Simulation summary

Compound & Space group & Method & Remark & Alloy formation enthalpy from the P4mm parent compounds LuScCu2O2Se2 and LuScCu2O2S2 [meV atom⁻¹] \\
\hline
Cu4Sc2Lu2O4Se3S & I4mm & optB88-vdW & doubtful: it includes the strain energy of another functional's geometry & 4.058 \\
Cu2ScLuO2SeS & Imm2 & r2SCAN & doubtful: the cell and its end members may not have kept one structure & 4.925 \\